First-principles data

| Formula | Symmetry | Functional | net magnetic moment μ [Bohr magnetons per atom] |
|---|---|---|---|
| Lu4CoSn8 | Pmm2 | PBE | 0.00 |
| LaFe2BiO6 | R32 | PBE | 0.64 |